Computed values

WZn6 in Fm-3m was studied in DFT (PBEsol) (remark: without LO-TO splitting), where its highest zone-center phonon equals 237 cm⁻¹.